formula  symmetry  system  theory  result
Hf2Fe7  C2/m, #12  neutral V_Hf defect, 36-atom supercell  optPBE-vdW  density of electronic states g(E) within roughly 0.4 eV on either side of the Fermi level 1.014 states/eV per atom; spin polarization ratio near the Fermi energy -19.13 %; total spin moment per cell 55.2 μ_B; largest local magnetic moment (spin contribution) 2.354 μ_B
Zr3AlO  Cmcm, #63  neutral V_Al defect, 30-atom supercell  HSE  density of electronic states g(E) within roughly 0.4 eV on either side of the Fermi level 0.469 states/eV per atom
Ti3Co2Al3  P-62m, #189  neutral Ti_Co defect, 24-atom supercell  r²SCAN  density of electronic states g(E) within roughly 0.4 eV on either side of the Fermi level 0.739 states/eV per atom
Fe2Co2PtNi3  Pmm2, #25  neutral O_i defect, 32-atom supercell  vdW-DF-C09  density of electronic states g(E) within roughly 0.4 eV on either side of the Fermi level 0.905 states/eV per atom; spin polarization ratio near the Fermi energy -44.20 %; total spin moment per cell 44.82 μ_B; largest local magnetic moment (spin contribution) 2.837 μ_B